{"compound": "Mo substituting on the W site at the (211) twin interface in C11b-type WSi₂", "system": "A = 0.85 nm² per solute", "method": "RPBE", "remark": "not checked against measurements", "E_seg at the most stable segregation site, relative to a substitutional site in bulk WSi₂ (negative if bound) [eV]": -0.03}
{"compound": "amorphous InGaZnO₄ with 2 Br substituted for each O at 0.9 per nm², from the bare surface", "system": "recoil ejection of ZnBr from the surface, Zn at z_top − 1.53 Å (z_top = highest atom), ZnBr kicked as one unit along the outward normal with its shared ligands, bonded to the surface via 2 Zn-O, 1 Zn-Br and 1 Br-Zn, A = 1.16 nm², T = 0 K", "method": "HSE06 on r2SCAN geometries", "remark": "not checked against measurements; a learned potential made the glass", "energy required to fully detach neutral ZnBr without re-optimisation of either fragment [eV]": 6.46}
{"compound": "monoclinic ZrO₂", "system": "Rh-on-Zr substitution (Rh_Zr), charge -2, spin 1/2, about C1 symmetry, nucleus: O with 2 Zr at 1.98 to 2.00 Å and 1 Rh at 2.19 Å, 2.19 Å from the atom with the most spin", "method": "DFT-HSE06", "remark": "this charge is never the stable one", "¹⁷O isotropic hyperfine coupling constant [MHz]": -58.8, "¹⁷O dipolar hyperfine coupling T (A∥ = a_iso + 2T) [MHz]": -14.4, "¹⁷O NQCC [MHz]": -1.49, "η": 0.44, "net spin within the atom's Voronoi cell [electrons]": 0.087, "integrated s spin density inside the atomic PAW sphere [electrons]": 0.007}
{"compound": "OH-terminated α-cristobalite SiO₂(101) with 4.9 OH nm⁻² as single silanols", "system": "reaction O-Sn(iPr)(NMe2)2* + NH3 → O-Sn(iPr)(NH2)(NMe2)* + HNMe2 (co-reactant's ligand exchange; following O-H* + Sn(iPr)(NMe2)3 → O-Sn(iPr)(NMe2)2* + HNMe2; the grafted Sn is bonded to one O of the surface), in-plane supercell area of 1.63 nm²", "method": "r2SCAN+rVV10", "remark": "the saddle covers only part of the step", "TS imaginary frequency (lower bound) [cm-1]": 343}
{"compound": "otherwise clean InN(10-10) surface", "system": "reaction CH3* + H* → CH2* + H2(g) (elimination from an adsorbed fragment; the group's H leaves with the other site's H, and its C atom bonds to that site) at two bonded surface atoms (In-CH3 and N-H), A = 1.61 nm² per surface cell", "method": "RPBE//r2SCAN+rVV10", "remark": "not checked against measurements; other bonds change too", "activation barrier [eV]": 3.17, "Eb,rev from an intermediate state [eV]": 1.80}
{"compound": "the reaction Ru(cymene)(tmm)* → Ru(cyclo[C(C(CH3)2)CHCHC(CH3)CHCH])(tmm)* + H* on Ru(0001) precovered with 1.9 tmm per nm²", "system": "1.59 nm² cell, cymene: p-cymene, tmm: trimethylenemethane", "method": "rev-vdW-DF2", "remark": "this method missed its lab check on clean surfaces' barriers; the barrier may be too high, as the path starts above the reactants' lowest state", "reaction barrier measured from the adsorbed reactant [eV]": 0.99}
{"compound": "clean (111) surface of copper", "system": "surface Cu atom (bonded to 9 Cu, and to F of the adsorbate; 0.1 Å above the adsorbate-free surface's top heavy atom; one of 7 alike) beside the adsorbed product of the step MoF6 → MoF5* + F*, coverage = 1.14/nm2", "method": "r2SCAN+rVV10", "remark": "may be in another magnetic state; the product may have lower forms", "lower end of the Cu–Cu bond-length range [angstrom]": 2.50, "length of the longest copper–copper bond [angstrom]": 2.59, "r(Cu_surf–F_ads) [angstrom]": 2.09}
{"compound": "Mo(V) Σ3 (111)/[1-10] symmetric tilt grain boundary, bcc Mo host with V at the boundary", "system": "replacing the least crowded molybdenum atom, one solute atom for every 0.69 nm²", "method": "DFT-r2SCAN", "remark": "this method missed its lab check", "solute binding energy relative to a substitutional site in bulk Mo, negative if bound [eV]": 0.42}